DFT results

Within HSE06 on r2SCAN geometries, Si-substituted InAlP2 (P-4m2, 12.5% of the In sublattice, dopant concentration 1.4×10²¹ cm⁻³) (ordered alloy, neutral dopants in a periodic supercell, undoped r2SCAN lattice parameters, without SOC) (remark: not checked against measurements) is found to have a VBM energy of the doped crystal relative to the pristine VBM, after alignment at the host cores of -0.086 eV, a valence-band-edge spectral weight after doping of 91 %, a VBM weight on Si of 0.4 %, a doping-induced conduction band edge shift (aligned at the host cores) of -0.199 eV, a band-unfolding weight of the CBM state of 92 % and a Si character at the bottom of the conduction band of 7.8 %. InAlP2 (P-4m2) with Ge on 1.56% of the P sites (3.4×10²⁰ cm⁻³) (ordered alloy, periodic array of neutral dopants, at the undoped r2SCAN lattice, no spin-orbit coupling) was studied in LAK on r2SCAN geometries (remark: not checked against measurements), where its VBM energy of the doped crystal relative to the pristine VBM, after alignment at the host cores equals 0.051 eV, its valence-band-edge spectral weight after doping equals 80 %, its VBM weight on Ge equals 7.0 %, its spin splitting at the top of the valence band (E_minority − E_majority) equals -0.077 eV, its doping-induced conduction band edge shift (aligned at the host cores) equals 0.009 eV and its band-unfolding weight of the CBM state equals 99 %. Y-doped cubic SrTiO3 (Pm-3m) with 12.5% of the Sr sites substituted (2.1×10²¹ cm⁻³) (periodically repeated neutral dopants, lattice constants fixed at the undoped r2SCAN values, no SOC) was studied in LAK on r2SCAN geometries (remark: not checked against measurements; forms that distort the whole host were lower), where its VBM energy of the doped crystal relative to the pristine VBM, after alignment at the host cores equals -0.100 eV, its valence-band-edge spectral weight after doping equals 98 %, its VBM weight on Y equals 0.2 %, its doping-induced conduction band edge shift (aligned at the host cores) equals 0.105 eV, its band-unfolding weight of the CBM state equals 99 % and its Y character at the bottom of the conduction band equals 1.2 %. Ge-substituted BP (F-43m, B-site dopant fraction 6.25%, dopant concentration 2.7×10²¹ cm⁻³) (periodically repeated neutral dopants, lattice constants fixed at the undoped r2SCAN values, no SOC) was studied in HSE06 on r2SCAN geometries (remark: not checked against measurements), where its VBM energy of the doped crystal relative to the pristine VBM, after alignment at the host cores equals -0.047 eV, its valence-band-edge spectral weight after doping equals 97 %, its VBM weight on Ge equals 4.2 %, its doping-induced conduction band edge shift (aligned at the host cores) equals -0.296 eV, its band-unfolding weight of the CBM state equals 92 % and its Ge character at the bottom of the conduction band equals 8.9 %. Within LAK on r2SCAN geometries, GaN (P63mc) with Cl on 6.25% of the N sites (2.7×10²¹ cm⁻³) (periodic array of neutral dopants, at the undoped r2SCAN lattice, no spin-orbit coupling) (remark: not checked against measurements; the structure may be peculiar to so small a cell) is found to have a VBM energy of the doped crystal relative to the pristine VBM, after alignment at the host cores of -0.164 eV, a valence-band-edge spectral weight after doping of 93 % and a VBM weight on Cl of 2.0 %. Within TASK on r2SCAN+rVV10 geometries, Se-substituted 2H-MoS2 (P63/mmc, 2.08% of S replaced, N_Se = 7.7×10²⁰ cm⁻³) (periodically doped bulk layered solid, neutral dopants, cell held at the pristine r2SCAN+rVV10 size and shape, no spin-orbit interaction) (remark: not checked against measurements) is found to have a VBM energy of the doped crystal relative to the pristine VBM, after alignment at the host cores of -0.001 eV, a valence-band-edge spectral weight after doping of 100 % and a VBM weight on Se of 0.5 %. Within TASK on r2SCAN geometries, GaSb (F-43m) with Sn on 3.12% of the Sb sites (5.5×10²⁰ cm⁻³) (periodic array of neutral dopants, at the undoped r2SCAN+rVV10 lattice, no spin-orbit coupling) (remark: not checked against measurements) is found to have a VBM energy of the doped crystal relative to the pristine VBM, after alignment at the host cores of 0.105 eV, a valence-band-edge spectral weight after doping of 97 %, a VBM weight on Sn of 3.9 %, a doping-induced conduction band edge shift (aligned at the host cores) of 0.079 eV, a band-unfolding weight of the CBM state of 99 % and a Sn character at the bottom of the conduction band of 0.6 %. Within LAK on r2SCAN geometries, anatase TiO2 (I41/amd) with a 0.781% H fraction on the O sublattice (4.6×10²⁰ cm⁻³) (periodically repeated neutral dopants, lattice constants fixed at the undoped r2SCAN values, no SOC) (remark: not checked against measurements) is found to have a VBM energy of the doped crystal relative to the pristine VBM, after alignment at the host cores of -0.025 eV, a valence-band-edge spectral weight after doping of 97 %, a VBM weight on H of 0.0 %, a doping-induced conduction band edge shift (aligned at the host cores) of 0.019 eV, a band-unfolding weight of the CBM state of 99 % and a H character at the bottom of the conduction band of 0.0 %. Within TASK on r2SCAN geometries, cadmium-doped GaP (F-43m) with a dopant concentration of 3.9×10²⁰ atoms/cm³ (1.56% of the gallium replaced) (periodically repeated neutral dopants, lattice constants fixed at the undoped r2SCAN values, no SOC) (remark: not checked against measurements) is found to have a VBM energy of the doped crystal relative to the pristine VBM, after alignment at the host cores of 0.098 eV, a valence-band-edge spectral weight after doping of 88 %, a VBM weight on Cd of 3.1 %, a doping-induced conduction band edge shift (aligned at the host cores) of 0.032 eV, a band-unfolding weight of the CBM state of 98 % and a Cd character at the bottom of the conduction band of 0.4 %. Within DFT (r2SCAN), InGaZnO4 (R3m) containing 1.4×10²¹ cm⁻³ of B_In defects (11.1% of In sites) (Ga and Zn ordered into separate layers, periodic C_1h impurity centers in the neutral charge state, lattice vectors from r2SCAN before doping, SOC off) (remark: not checked against measurements; another form is close in energy, and other methods may prefer it) is found to have a VBM energy of the doped crystal relative to the pristine VBM, after alignment at the host cores of 0.033 eV, a valence-band-edge spectral weight after doping of 96 %, a VBM weight on B of 0.0 %, a doping-induced conduction band edge shift (aligned at the host cores) of -0.016 eV, a band-unfolding weight of the CBM state of 94 % and a B character at the bottom of the conduction band of 0.7 %. InGaZnO4 (R3m) containing 1.4×10²¹ cm⁻³ of Tl_Zn defects (11.1% of Zn sites) (non-SOC calculation, crystal with distinct Ga and Zn layers, ordered array of charge-neutral dopants, undoped lattice constants from r2SCAN) was studied in HSE06 on r2SCAN geometries (remark: not checked against measurements), where its VBM energy of the doped crystal relative to the pristine VBM, after alignment at the host cores equals -0.091 eV, its valence-band-edge spectral weight after doping equals 91 %, its VBM weight on Tl equals 0.9 %, its doping-induced conduction band edge shift (aligned at the host cores) equals -0.440 eV, its band-unfolding weight of the CBM state equals 86 % and its Tl character at the bottom of the conduction band equals 12 %. Within DFT (r2SCAN), the Fd-3m germanium host with zinc impurities at 3.12% occupancy of the Ge site (1.4×10²¹ cm⁻³) (regularly spaced neutral dopants, constrained to the pristine r2SCAN cell, no SO coupling, CBM assigned to the L point) (remark: not checked against measurements) is found to have a VBM energy of the doped crystal relative to the pristine VBM, after alignment at the host cores of 0.321 eV, a valence-band-edge spectral weight after doping of 89 %, a VBM weight on Zn of 5.4 %, a doping-induced conduction band edge shift (aligned at the host cores) of 0.176 eV, a band-unfolding weight of the CBM state of 92 % and a Zn character at the bottom of the conduction band of 1.4 %. cubic BN (F-43m) with Si on 1.56% of the N sites (1.3×10²¹ cm⁻³) (periodic array of neutral dopants, at the undoped r2SCAN lattice, site symmetry 3m, no spin-orbit coupling) was studied in LAK on r2SCAN geometries (remark: not checked against measurements; another form is close in energy, and other methods may prefer it), where its VBM energy of the doped crystal relative to the pristine VBM, after alignment at the host cores equals -0.180 eV, its valence-band-edge spectral weight after doping equals 82 %, its VBM weight on Si equals 1.2 %, its spin splitting at the top of the valence band (E_minority − E_majority) equals 0.027 eV, its doping-induced conduction band edge shift (aligned at the host cores) equals -0.014 eV and its band-unfolding weight of the CBM state equals 98 %. Within HSE06 on r2SCAN geometries, beryllium-doped BAs (F-43m) with a dopant concentration of 5.7×10²⁰ atoms/cm³ (1.56% of the boron replaced) (periodically repeated neutral dopants, lattice constants fixed at the undoped r2SCAN values, no SOC) (remark: not checked against measurements) is found to have a VBM energy of the doped crystal relative to the pristine VBM, after alignment at the host cores of 0.107 eV, a valence-band-edge spectral weight after doping of 96 %, a VBM weight on Be of 1.6 %, a doping-induced conduction band edge shift (aligned at the host cores) of 0.039 eV, a band-unfolding weight of the CBM state of 99 % and a Be character at the bottom of the conduction band of 0.4 %. Within LAK on r2SCAN geometries, Mo-substituted α-Ga2O3 (R-3c, 1.56% Mo on the Ga site, 6.5×10²⁰ cm⁻³) (periodically repeated neutral dopants, lattice constants fixed at the undoped r2SCAN values, no SOC) (remark: not checked against measurements) is found to have a VBM energy of the doped crystal relative to the pristine VBM, after alignment at the host cores of -0.016 eV, a valence-band-edge spectral weight after doping of 98 %, a VBM weight on Mo of 0.1 %, a spin splitting at the top of the valence band (E_minority − E_majority) of 0.005 eV, a doping-induced conduction band edge shift (aligned at the host cores) of 0.052 eV and a band-unfolding weight of the CBM state of 98 %. Si3Ge (P-4m2) with As on 0.521% of the Si sites (1.9×10²⁰ cm⁻³) (ordered alloy, periodic array of neutral dopants, site beside 2 Si and 2 Ge, at the undoped r2SCAN lattice, site symmetry mm2, no spin-orbit coupling) was studied in TASK on r2SCAN geometries (remark: not checked against measurements; another form is close in energy, and other methods may prefer it), where its VBM energy of the doped crystal relative to the pristine VBM, after alignment at the host cores equals -0.012 eV, its valence-band-edge spectral weight after doping equals 99 %, its VBM weight on As equals 0.3 %, its doping-induced conduction band edge shift (aligned at the host cores) equals -0.028 eV, its band-unfolding weight of the CBM state equals 100 % and its As character at the bottom of the conduction band equals 0.7 %.